Crystal & Symmetry & System & Functional & Remark & Surface energy [J m-2] \\
\hline
ScAsSe & Pnma & (001) surface, 4.5 Å thick layer & HISS & doubtful: it includes the strain energy of another functional's geometry & 0.33 \\
Mg3La3AuIn2 & P-62m & (10-10) surface, 6.6 Å thick layer & HSE06 & doubtful: it includes the strain energy of another functional's geometry & 1.06 \\
CaHgSn & P6_3mc & (10-10) surface, 8.3 Å thick layer & MACE-MPA-0 (machine-learned potential) & - & 0.76 \\
Mg4Zr5 & I4/mmm & (100) surface, 9.4 Å film & LDA & doubtful: it includes the strain energy of another functional's geometry & 1.65 \\